Simulation summary

According to r²SCAN, the (010) surface of ScZr5Rh6 [Cmmm] (6.9 Å film) has a mean NN distance of 2.746 Å, a height difference between the highest and lowest nuclei in the film of 4.782 Å and a separation of the closest pair of atoms of 2.655 Å.
At the r²SCAN level, the (100) surface of HfZrAg [#129] (thickness t = 6.2 Å) shows a mean NN distance of 2.949 Å, a height difference between the highest and lowest nuclei in the film of 4.543 Å and a separation of the closest pair of atoms of 2.860 Å.
According to r2SCAN+D3(BJ), a 2D sheet of TaCoTe2 [#14] (2L) has a mean NN distance of 2.529 Å, a distance between the outermost atomic planes of 12.02 Å and an average spacing between neighboring layers of 7.409 Å.
According to GGA-PBEsol, the (001) surface of PtSbSe [#198] (thickness t = 6.3 Å) has a mean NN distance of 2.553 Å, a height difference between the highest and lowest nuclei in the film of 4.772 Å and a separation of the closest pair of atoms of 2.510 Å.
At the r²SCAN level, the (10-10) surface of layered LiMoO2 [R-3m] (8.0 Å film) shows a mean NN distance of 1.950 Å, a height difference between the highest and lowest nuclei in the film of 7.694 Å and a separation of the closest pair of atoms of 1.738 Å.
At the r²SCAN level, the (101) surface of Ru2Al3 [#139] (thickness t = 12.0 Å) shows a mean NN distance of 2.509 Å, a height difference between the highest and lowest nuclei in the film of 11.09 Å and a separation of the closest pair of atoms of 2.443 Å.
According to r²SCAN, the (111) surface of L12 Ni3Sn (thickness t = 4.2 Å) has a mean NN distance of 2.470 Å, a height difference between the highest and lowest nuclei in the film of 2.628 Å and a separation of the closest pair of atoms of 2.414 Å.
At the r²SCAN level, the (100) surface of CoPt2Ni [#139] (thickness t = 9.4 Å) shows a mean NN distance of 2.588 Å, a height difference between the highest and lowest nuclei in the film of 7.600 Å and a separation of the closest pair of atoms of 2.568 Å.
At the r²SCAN level, the (010) surface of CsAuClF2 [#12] (thickness t = 9.8 Å) shows a mean NN distance of 2.249 Å, a height difference between the highest and lowest nuclei in the film of 9.097 Å and a separation of the closest pair of atoms of 1.922 Å.
At the r²SCAN level, the (0001) surface of Nb3W [#166] (thickness t = 5.6 Å) shows a mean NN distance of 2.625 Å, a height difference between the highest and lowest nuclei in the film of 4.221 Å and a separation of the closest pair of atoms of 2.444 Å.
According to r²SCAN, the (110) surface of NbW [#38] (thickness t = 8.3 Å) has a mean NN distance of 2.637 Å, a height difference between the highest and lowest nuclei in the film of 7.132 Å and a separation of the closest pair of atoms of 2.475 Å.
According to r²SCAN, the (11-20) surface of YScAu2Ga2 [#164] (thickness t = 4.4 Å) has a mean NN distance of 2.752 Å, a height difference between the highest and lowest nuclei in the film of 2.644 Å and a separation of the closest pair of atoms of 2.678 Å.
According to r²SCAN, the (100) surface of CaNi3Sb2 [#12] (thickness t = 21.3 Å) has a mean NN distance of 2.534 Å, a height difference between the highest and lowest nuclei in the film of 20.37 Å and a separation of the closest pair of atoms of 2.310 Å.
According to GGA-PBEsol, a (0001)-cut slab of Pt3Ag2 (around 12 angstroms thick, outermost platinum swapped out for nickel) has a mean NN distance of 2.663 Å, a distance between the outermost atomic planes of 8.970 Å and a distance from a substituted site to the nearest host atom in the film of 2.640 Å.
According to r²SCAN, the (100) surface of CuInSn [#129] (thickness t = 6.7 Å) has a mean NN distance of 2.696 Å, a height difference between the highest and lowest nuclei in the film of 4.886 Å and a separation of the closest pair of atoms of 2.623 Å.
According to r²SCAN, the (100) surface of germanium disulphide (GeS2) [#43] (thickness t = 11.9 Å) has a mean NN distance of 2.210 Å, a height difference between the highest and lowest nuclei in the film of 12.53 Å and a separation of the closest pair of atoms of 2.062 Å.